First-principles data

reaction Ir(EtCp)(CO)2* + O* → Ir(cyclo[C(CHCH3)CHCHCHCH])(CO)2* + OH* on Ir(111) precovered with 7.4 O per nm², in-plane cell area 1.61 nm² by rev-vdW-DF2 (remark: this method missed its lab check on clean surfaces' barriers) -> activation barrier from the separately adsorbed reactants 1.18 eV